With r²SCAN, we obtain for the (010) facet of PdNiSi2 [Pmn21, #31] (film 16.1 angstroms in thickness) a surface formation energy of 1.80 J m⁻². Calculations on TiRuO3 [R3c] with GGA-PBE yield a harmonic mean of the directional hole effective masses of 0.833 mₑ. With LDA, we obtain for the (11-20) facet of MgAl2N2 [R-3m, #166] (film 9.1 angstroms in thickness) a valence band maximum below the vacuum level of 4.26 eV. Calculations on Vac_Cu^{0} in IrCuAl2 [Pmmm, #47] (-3% biaxial strain in the (100) plane, 32-atom supercell) with GGA-PBE yield an avg. 1NN radial relaxation around the defect (+ outward, − inward) of -0.034 Å and a max. displacement of host atoms of 0.070 Å. In the lab, Al4C3 (R-3m) shows a = 3.33, c = 24.89 Å (9R, X-ray diffraction) and a density of 2.95 g/cm³ (hexagonal, 298 K). With GGA-PBE, we obtain for rhombohedral tetraaluminium tricarbide an a-axis lattice constant of 3.354 Å, a unit-cell edge length c of 25.12 Å, a mass density of 2.931 g cm⁻³, a mean NN distance of 1.974 Å and a shortest interatomic contact of 1.928 Å. Calculations on K2AlBZrO6 [R3m, #160] with GGA-PBE yield a static dielectric constant ε0 of 12.2. Calculations on S_N (next to 6 Ti) in Ti2NbN3 [P-3m1, #164] (sublattice concentration 1/12) with GGA-PBE yield a substitution energy of 2.34 eV. Calculations on La3Al11 [C2/m, #12] with SCAN yield an electronic density of states near the Fermi level (within about 0.4 eV) of 0.345 states/eV per atom. Calculations on Zr2Ti2Mg3Cd [I4mm, #107] with GGA-PBE yield an electronic density of states near the Fermi level (within about 0.4 eV) of 0.749 states/eV per atom. Calculations on a two-dimensional crystal of AlGaSeS with GGA-PBEsol (remark: doubtful) yield an electron affinity χ of 3.87 eV. Calculations on Si_Nb in NbZrO4 [P-4m2, #115] (-2.4% biaxial strain in the (001) plane, 1/4 doping) with GGA-PBEsol (remark: doubtful) yield an electronic density of states near the Fermi level (within about 0.4 eV) of 0.446 states/eV per atom. With GGA-PBE, we obtain for CdInGaO4 [Imma] a volume of 13.2 Å³/atom. With rVV10, we obtain for Vac_Cl^{0} in β-anhydrous magnesium chloride (+1% biaxial strain in the (0001) plane, 72-atom supercell) a net spin magnetic moment per cell of 1 Bohr magnetons and a maximum spin magnetic moment on a single atom of 0.042 Bohr magnetons. With MACE-MPA-0+D3(BJ) (machine-learned potential), we obtain for Vac_O^{0} (next to 1 Ti and 1 Zr) in lead zirconate titanate 50/50 [Pmm2, #25] (30 atoms per supercell, pure elements as reference) a formation energy of 5.00 eV. With r²SCAN, we obtain for the (101) facet of C16 Zr2Ni (film 10.2 angstroms in thickness) (remark: doubtful: it includes the strain energy of another functional's geometry) a surface formation energy of 1.86 J m⁻². Calculations on Bi_Si in ThRh2Si2 [I4/mmm, #139] (sublattice concentration 1/10) with r²SCAN+rVV10 yield a substitution energy of 2.53 eV. With GGA-PBEsol, we obtain for a neutral Al vacancy (next to 3 N and 1 P) in Al3NP2 [P3m1] (24-atom cell) an avg. 1NN radial relaxation around the defect (+ outward, − inward) of 0.236 Å and a max. displacement of host atoms of 0.419 Å. With GGA-PBE, we obtain for L21 Ru2FeSi a net spin moment of 0.97 μB/atom. With PBEsol+SOC, we obtain for a (111) slab of AuGa2 (approximately 7 Å thick) an electronic density of states near the Fermi level (within about 0.2 eV) of 0.422 states/eV per atom. With r²SCAN+rVV10, we obtain for WMoTe4 [Pmn21, #31] (remark: doubtful: it includes the strain energy of another functional's geometry) a formation enthalpy of -0.20 eV atom⁻¹. Calculations on the (110) facet of galena (lead monosulfide) (film 6.4 angstroms in thickness) with GGA-PBE yield a mean NN distance of 2.914 Å, a film thickness (nucleus to nucleus) of 3.997 Å and a shortest interatomic contact of 2.914 Å. Calculations on Bi_Pb in In4Sn3Pb [I-42m, #121] (sublattice concentration 1/4) with PET-OMAD-S (machine-learned potential) yield a substitution energy of -0.17 eV. With GGA-PBEsol, we obtain for a (010) slab of HfSnO4 (thickness ≈ 10 Å, indexed as {110} in the underlying tetragonal cell) a valence band maximum below the vacuum level of 7.00 eV. Calculations on Al_Ga in InGaSe2 [P-6m2, #187] (sublattice concentration 1/8) with PBE+D3(BJ) yield a substitution energy of -0.23 eV. Calculations on Cd substituting for Ga in GaBi [P4/nmm] (25% Cd) with PBE+D3(BJ) yield an electronic density of states near the Fermi level (within about 0.4 eV) of 0.468 states/eV per atom. Calculations on Vac_Mg^{0} (site 2 of 3) in Mg3Zn4S6Se [P1, #1] (28 atoms per supercell, pure elements as reference) with SevenNet-l3i5+D3(BJ) (machine-learned potential) yield a formation energy of 5.46 eV. With revTPSS, we obtain for A15 Ta3Sn (remark: doubtful) an electronic density of states near the Fermi level (within about 0.4 eV) of 0.897 states/eV per atom. Calculations on a neutral Ni vacancy in TiNi2Al [Fm-3m] (32-atom cell, from the pure elements) with GGA-PBE yield a formation energy of 1.32 eV. With PET-OMAD-S (machine-learned potential), we obtain for Ga3Al2As4Sb [Imm2] (remark: without LO-TO splitting) an ω_max(Γ) of 367 cm-1. Calculations on TaNbAl6 [C2/m] with r²SCAN yield an electronic density of states near the Fermi level (within about 0.2 eV) of 0.122 states/eV per atom. With GGA-PBE, we obtain for the (010) facet of PtPd3Ni2Si3 [Amm2, #38] (film 5.3 angstroms in thickness) an electron work function of 4.52 eV. With GGA-PBEsol, we obtain for the (010) facet of Hf2NiCu [Amm2, #38] (film 4.8 angstroms in thickness) an electronic density of states near the Fermi level (within about 0.2 eV) of 0.946 states/eV per atom.